Calculated properties

Crystal, Symmetry, Case, Theory, Result
tetragonal ZrO2 (zirconia), P4_2/nmc, (100) in-plane biaxial strain of -4.5%, GGA-PBE, E_strained − E_unstrained 44.27 meV/atom; average in-plane stress (tensile positive) -14.54 GPa
rhombohedral Sb2Te3 (antimony telluride), R-3m, (0001) in-plane biaxial strain of +1.5%, r2SCAN+rVV10, E_strained − E_unstrained 3.286 meV/atom; average in-plane stress (tensile positive) 1.056 GPa
tetragonal Ba2TiSnO6, P4/mmm, "uniaxial strain ∥ [001]: +2.4%, transverse dimensions constant", r2SCAN meta-GGA, E_strained − E_unstrained 6.765 meV/atom; tension-positive uniaxial stress 6.459 GPa
Cd5ZnO6, P-3m1, +4.5% biaxial strain in the (0001) plane, CHGNet 0.3.0 (machine-learned potential), E_strained − E_unstrained 24.71 meV/atom; average in-plane stress (tensile positive) 6.640 GPa
orthorhombic ordered Si0.5Ge0.5, Pmma, "-3% biaxial strain in (100), no Poisson relaxation", DFT-LDA, E_strained − E_unstrained 26.77 meV/atom; average in-plane stress (tensile positive) -7.363 GPa
TaIrTe4, Pmn21, +2% biaxial strain in the (001) plane, r2SCAN+D3(BJ), E_strained − E_unstrained 5.620 meV/atom; average in-plane stress (tensile positive) 1.809 GPa
monoclinic Ga5AlN6, Cm, (001) in-plane biaxial strain of -1.2%, GFN1-xTB (tight binding), E_strained − E_unstrained 2.043 meV/atom; average in-plane stress (tensile positive) -2.143 GPa
hexagonal Pd6AlBBi, P-6, -2.4% uniaxial strain parallel to [0001], PET-OMat-S (machine-learned potential), E_strained − E_unstrained 2.053 meV/atom; tension-positive uniaxial stress -1.855 GPa
MoTe2 (molybdenum ditelluride), -, "2D slab, biaxially strained in plane by -0.5%", GGA-PBE, E_strained − E_unstrained 0.569 meV/atom; mean in-plane stress (σxx + σyy)/2 (negative in compression) -0.509 N/m
NaCl-type cesium iodide, -, "+3% biaxial strain in (111), no Poisson relaxation", PET-MAD-S 1.6+D3(BJ) (machine-learned potential), E_strained − E_unstrained 5.876 meV/atom; average in-plane stress (tensile positive) 0.519 GPa
Fe6PtPd, P4/mmm, +1.2% shear strain between [100] and [001], EAM (force field), E_strained − E_unstrained 0.456 meV/atom; stress in shear 0.991 GPa
NaCoO2, Pmmn, -1% uniaxial strain along [001], MACE-MPA-0+D3(BJ) (machine-learned potential), E_strained − E_unstrained 0.527 meV/atom; tension-positive uniaxial stress -1.674 GPa
trigonal ordered Ge0.5Si0.5O2, P321, (0001) in-plane biaxial strain of -2.4%, CHGNet 0.3.0 (machine-learned potential), E_strained − E_unstrained 4.470 meV/atom; average in-plane stress (tensile positive) -1.747 GPa
MgCdZn2O4, R3m, -1.5% biaxial strain in the (0001) plane, SevenNet-0 (machine-learned potential), E_strained − E_unstrained 3.571 meV/atom; average in-plane stress (tensile positive) -2.869 GPa
In5Sb4Bi, R3m, +2.4% biaxial strain in the (0001) plane, PBE+D3(BJ), E_strained − E_unstrained 10.35 meV/atom; average in-plane stress (tensile positive) 1.800 GPa
monoclinic TiPt3Si4, Pm, (001) in-plane biaxial strain of -2.25%, r2SCAN meta-GGA, E_strained − E_unstrained 12.91 meV/atom; average in-plane stress (tensile positive) -6.158 GPa
wurtzite indium arsenide, -, (0001) in-plane biaxial strain of -4.5%, GFN1-xTB (tight binding), E_strained − E_unstrained 30.56 meV/atom; average in-plane stress (tensile positive) -3.897 GPa
monoclinic ordered Sn0.5Si0.5O2, P2, "+2% biaxial strain in (001), no Poisson relaxation", GGA-PBE, E_strained − E_unstrained 1.485 meV/atom; average in-plane stress (tensile positive) 1.068 GPa
RuCo2Ni2Si10, I4mm, -0.75% biaxial strain in the (001) plane, SevenNet-0 (machine-learned potential), E_strained − E_unstrained 0.237 meV/atom; average in-plane stress (tensile positive) -0.374 GPa
rhombohedral Ba2PCl, R-3m, -1.6% uniaxial strain parallel to [11-20], GGA-PBEsol, E_strained − E_unstrained 1.278 meV/atom; tension-positive uniaxial stress -0.720 GPa
InGaAs2, Cm, +1.6% uniaxial strain along [010], GGA-PBEsol, E_strained − E_unstrained 1.437 meV/atom; tension-positive uniaxial stress 1.232 GPa
CuAu-ordered In0.5Ga0.5Sb, P-4m2, "+1% biaxial strain in (001), no Poisson relaxation", DFT-LDA, E_strained − E_unstrained 1.563 meV/atom; average in-plane stress (tensile positive) 1.096 GPa
hexagonal Ti5Ge3, P6_3/mcm, -1% uniaxial strain parallel to [1-100], PET-OMAD-S (machine-learned potential), E_strained − E_unstrained 0.903 meV/atom; tension-positive uniaxial stress -1.827 GPa
AgCu3Ni2Sn2, Amm2, "+3% biaxial strain in the (010) plane, other dimensions held", PET-MAD-S 1.6 (machine-learned potential), E_strained − E_unstrained 19.73 meV/atom; average in-plane stress (tensile positive) 6.880 GPa